Calculated properties

r2SCAN on r2SCAN+rVV10 geometries predicts that a surface Rh atom (bonded to 9 Rh, and to C and Si of the adsorbate; 0.3 Å above the adsorbate-free surface's top heavy atom) beside reacted SiMe3Cl (split into C2H6Si (on Rh), CH3 (on Rh) and Cl (on Rh)) on clean (111) surface of rhodium (coverage = 1.01/nm2) (remark: other products may be lower) has a Rh Bader charge (ground state) of -0.22 e and a QTAIM charge of Rh in the presence of the core hole, including the hole's charge of -0.29 e.
r2SCAN on PBEsol geometries predicts that randomly distributed substitutional P on W sites in wolfram (No. 229) (6.0 defects per 100 lattice sites) has an approximate percentage of the projected density of states at EF on W atoms of 98 % and an approximate percentage of the projected density of states at EF on P atoms of 2 %.
r2SCAN+rVV10 on r2SCAN geometries predicts that Mo interstitial in a-TiO2 (q = +3, cell-to-cell mean) (remark: not checked against measurements; a learned potential made the glass; a lower path may be missing; charge or spin leaves the guest in some cells; an electronic state is unsure) has a barrier to diffuse 10 Å from its lowest-energy site of 3.28 eV.
r2SCAN+rVV10 predicts that single Rh atom on free-standing monolayer 1H-MoS2 with a single Mo vacancy (transition state for permeation through the layer) has a magnitude of z relative to the sheet midplane of 2.06 Å, a Bader partial charge of rhodium of 0.41 e, a Rh magnetic moment (Hirshfeld) of 0.55 Bohr magnetons, a total spin moment of the cell of 1 Bohr magnetons, a shortest Rh-S distance of 2.18 Å and an energy penalty for distorting the sheet of 0.53 eV.
transition-state theory on rev-vdW-DF2//r2SCAN+rVV10 predicts that the reaction O-MoCl4* + H2S → O-MoCl3(SH)* + HCl (co-reactant's ligand exchange; following O-H* + MoCl5 → O-MoCl4* + HCl; the grafted Mo is bonded to one O of the surface) on SiO2(101) surface (α-cristobalite) bearing 4.9 OH/nm² as single silanols (cell cross-section 1.63 nm² parallel to the surface) (remark: r2SCAN+rVV10 missed its lab check on barriers; the products lie above the transition state) has a log10(k/s⁻¹) from the adsorbed state at 300 °C of 6.8 and a log10(k/s⁻¹) from the adsorbed state at 400 °C of 7.7.
BEEF-vdW on rev-vdW-DF2 geometries predicts that an ordered monolayer of the carboxylic acid C9H18O2 (R-COOH → RCOO* + ½ H2, R = octyl) on bare Au(111) (4.58 molecules per nm², 1 per cell) (remark: not checked against measurements; without the herringbone reconstruction) has a grafting energy per molecule from the vapour onto the ungrafted surface (favourable when negative) of -0.01 eV and a Φ_bare of 5.34 eV.
r2SCAN+rVV10 gives titanium cluster (n = 5) on a bare alpha-phase Al2O3(0001) substrate (energetically preferred 3D or upright adsorption geometry) a smallest Ti-Ti separation within the cluster of 2.35 Å, a shortest distance to a surface O atom of 2.05 Å, a Bader charge transfer from the cluster to the support (positive when the cluster loses electrons) of 2.32 e, a total Hirshfeld spin moment of the cluster of 1.8 Bohr magnetons and a cluster/support interaction energy with the isolated cluster kept at its adsorbed geometry (positive for attraction) of 8.32 eV.
r2SCAN+rVV10 gives a single Rh adatom on Ir(100) (remark: this method missed its lab check on metal adatoms) an adatom adsorption energy E_ads (gas-phase atom as zero, negative if bound) of -5.592 eV.
binary-encounter-Bethe (BEB) theory on Hartree-Fock orbitals with an ωB97M-V threshold gives gaseous SiH3(iPr-amd) (name: (N,N'-diisopropylacetamidinato)silane) (remark: not checked against measurements) a total electron-impact ionization cross section at 50 eV of 26.2 Å², a total electron-impact ionization cross section at 70 eV of 27.9 Å², a total electron-impact ionization cross section at 100 eV of 27.3 Å², a total electron-impact ionization cross section at 200 eV of 21.7 Å², a total electron-impact ionization cross section at 500 eV of 12.7 Å² and a total electron-impact ionization cross section at 1000 eV of 7.67 Å².
HSE06+rVV10 on r2SCAN+rVV10 geometries predicts that single Ir atom on freestanding graphene with a divacancy whose 4 edge carbons each bind a single H (remark: the same calculation in r2SCAN+rVV10 missed its lab check; a lower state that displaces an atom of the sheet isn't counted) has a binding strength at the deepest site, measured from the isolated atom (positive if bound) of 3.74 eV and an energy of the lowest-energy site referenced to the adatom on the pristine sheet of -2.56 eV.
r2SCAN gives a Si dangling bond (back-bonded to two Ge and one O) near the HfO2/SiO2/Si0.75Ge0.25(001) interface with Si0.75Ge0.25 strained to Si (0.4 Å into the Si0.75Ge0.25 from interface 4, the lower (001) face of Si0.75Ge0.25 against SiO2, total charge +1, reaction: Si-H + H on an anion → bare Si + H2) (remark: one path at one site in one model; the reactants have a lower arrangement; only H's modes are counted; the same calculation in HSE06 missed its lab check) a change in forward barrier height due to zero-point energy, for hydrogen of -0.200 eV, a zero-point energy correction to the forward activation energy, with deuterium of -0.141 eV, a ΔZPE of the reverse barrier with hydrogen of -0.051 eV, a ΔZPE‡_rev (D) of -0.036 eV, a reaction ZPE change, products minus reactants, with ¹H of -0.148 eV and a difference in zero-point energy between products and reactants, with deuterium of -0.105 eV.
HSE06 on r2SCAN geometries gives an O atom (bonded to 1 In and 3 Zn; 2.63 Å from the defect) at an O vacancy (charge +2; the missing O was bonded to 3 In and 1 Zn; nearest metals In at 2.0 Å, In at 2.2 Å, In at 2.6 Å, Zn at 2.8 Å and Zn at 2.9 Å) in non-crystalline In-Zn oxide of metal composition In:Zn = 1:3 (remark: such values missed their lab check; a learned potential made the glass; includes a lasting rearrangement of the glass) a NQCC C_Q for ¹⁷O of 2.69 MHz.
ωB97M-V/C-PCM//B3LYP-D4 predicts that the aqueous cleavage of the Si-N bond of Si(NHSiH3)2(OH)-NHSiH3 (a cluster model of silicon nitride) by OH⁻ (3 further explicit waters, etchant at 1 mol/L, associative path) (remark: this method missed its lab check; the change with temperature is unreliable; ωB97M-V's Si-N barriers are far below those from measured etch rates) has a log10 of the Eyring rate constant per bond (s⁻¹) at 80 °C and 1 M etchant of 3.6.
LC-ωPBE-D3(BJ)/SMD//B3LYP-D4 gives the Si–O bond-breaking reaction of water with Si(OH)F2-OSiH3 (a cluster mimicking SiO2) promoted by F⁻(aq) (with 3 extra explicit water molecules and 1 M etchant, via an associative route) (remark: this method missed its lab check) a free energy of the pre-reaction complex with respect to the isolated reactants at 25 °C of 12.7 kJ/mol, a Gibbs energy of activation for TS1 measured from the separated reactants (Si-O formation and H transfer, 25 °C) of 44.3 kJ/mol, a Gibbs energy of the addition intermediate at 25 °C measured from the isolated reactants of 7.4 kJ/mol, a G_rel of transition state 2 (H transfer and Si–O bond rupture, 25 °C, zero at the isolated reactants) of 36.0 kJ/mol and a relative free energy of the product complex (PC) at 25 °C, with the sum of the isolated reactants set to zero of 8.4 kJ/mol.
HSE06 + Boltzmann transport with a constant relaxation time predicts that InPtCa (No. 62) (DFT-r2SCAN optimised structure, b0 < a0 < c0) (remark: the same calculation in r2SCAN missed its lab check on Hall coefficients for a constant mean free path; so anisotropic that a polycrystal's value can lie far from the mean) has a normal Hall coefficient at 295 K (low field along a, negative for n-type conduction) of 5.05 ×10⁻¹⁰ m³/C, an ordinary RH at 295 K (H ∥ b, low-field limit, negative if electron-like) of 0.445 ×10⁻¹⁰ m³/C, an ordinary Hall coefficient R0 in the low-field limit (T = 295 K, H ∥ c, negative for electrons) of 2.10 ×10⁻¹⁰ m³/C and a direction-averaged ordinary low-field Hall coefficient RH at 295 K (negative for electrons) of 2.53 ×10⁻¹⁰ m³/C.
PBEsol predicts that Pca2_1 HfO2:Mo with 12.5% Mo and 6.25% charge-compensating vacancies, both on the cation sublattice (stress-free, one Hf26Mo4O64 SQS, monodomain, 1 = long axis, 3 = polarization direction with fluorite as the nonpolar reference) (remark: not checked against measurements; functionals disagree widely) has a stress-form piezoelectric constant (e33) of -1.87 C m⁻².
HSE06 gives a vacancy of Zn in InGaZnO4 (P2/m) (with its cations ordered, net spin 1 μB at charge +1 and 0 μB at charge 0) (remark: one charge is never the lowest (negative U)) a generalized coordinate change ΔQ, charge states +1/0 of 3.22 amu^½ Å and a largest single-atom relaxation between charge states +1 and 0 of 0.27 Å.
transition-state theory on rev-vdW-DF2//r2SCAN+rVV10 predicts that the etch step (*Ge)(*GeH)(*Si)Si(OH) + H2O(g) + H2O(g) → (*GeH)(*Si)Si(OH)2 + *GeH + H2O(g) (H2O breaking the Si-Ge back bond, with a second H2O as the proton's relay) on Si0.5Ge0.5(100)-(2×1), with one H on each dimer atom (at the Si that starts bonded to O at 1.66, Si at 2.36, Ge at 2.40 and Ge at 2.47 Å, whose 2.40 Å bond breaks, 1.22 nm² cell) (remark: r2SCAN+rVV10 missed its lab check on barriers; one random arrangement of the alloy) has a log10(k/s⁻¹) for barrier crossing from the adsorbed state at 25 °C of -11.5, a log10(k/s⁻¹) for barrier crossing from the adsorbed state at 250 °C of -2.0 and a log10(k/s⁻¹) for barrier crossing from the adsorbed state at 600 °C of 3.0.
B2GP-PLYP-D3(BJ)//ωB97X-D3(BJ) predicts that the gas-phase ion-pair formation e⁻ + n-C3F7I → n-C3F7⁺ + I⁻ + e⁻ (parent molecule: heptafluoro-1-iodopropane) (remark: not checked against measurements) has a thermochemical onset at 0 K of 8.38 eV.
RPBE//rev-vdW-DF2 predicts that the reaction Co(iPr-dad)2* → Co(CH3CH(CH3)NCHCHNC(CH3)CH3)(iPr-dad)* + H* on Al/Co-terminated CoAl(110) (iPr-dad: 1,4-diisopropyl-1,4-diazabutadiene) (remark: the program warned about an electronic state) has a transition-state energy referenced to the vapor-phase reactant of 1.64 eV.
HSE06 gives a Si_{Hf} center in monoclinic hafnium(IV) oxide (No. 14) (global-minimum configuration found for each charge state) (remark: the supercell may bias an open shell's anisotropy; not checked against measurements) a ΔE^f (q = -1, EF = Ev, hydrostatic, ΔV/V0 = -1.5%) of 86 meV, a ΔE^f (q = -1, EF = Ev, hydrostatic, ΔV/V0 = +1.5%) of -72 meV, a formation enthalpy change of the defect in charge state -1 with -2% equibiaxial strain in the (001) plane, Fermi energy at the valence-band edge of 44 meV, a formation enthalpy change of the defect in charge state -1 with +2% equibiaxial strain in the (001) plane, Fermi energy at the valence-band edge of -122 meV, a ΔEf (q = -1, EF = E_VBM) at -1% strain under uniaxial stress along [100] of 74 meV and a ΔEf (q = -1, EF = E_VBM) at +1% strain under uniaxial stress along [100] of -76 meV.
PBEsol gives monoclinic (P21/c) ZrO2 with La on 6.25% of the cation sites and compensating vacancies on 1.56% of the O sites (clamped to the polar phase's (001) plane at +3% biaxial strain, in its own lowest orientation, one quasi-random Zr30La2O63 cell) (remark: not checked against measurements) a shortest lattice parameter of the pseudocubic cell of 5.136 Å, an intermediate pseudocubic lattice parameter of 5.228 Å and a largest pseudocubic lattice parameter of 5.443 Å.
PBEsol gives polar orthorhombic HfO2 (space group 29) with cation-site Sc at 6.25% and compensating O vacancies on 1.56% of the O sublattice ((111) film with εxx = εyy = -1% in the film plane, one quasirandom Hf30Sc2O63 supercell, monodomain, index 1 for the long axis, index 3 for the polarization direction relative to fluorite) (remark: not checked against measurements) a stiffness tensor element c44 of 86 GPa, a stiffness tensor element c55 of 90 GPa and a stiffness tensor element c66 of 127 GPa.
RPBE//rev-vdW-DF2 gives cyclo[CH2CH2CH2CH2CH2CH2CHCH](ads) on Pt(111) (remark: the same calculation in rev-vdW-DF2 missed its lab check) an energy of adsorption (negative = exothermic) of -0.41 eV and a formation energy ΔEf with respect to gaseous CH4 and H2 of 7.66 eV.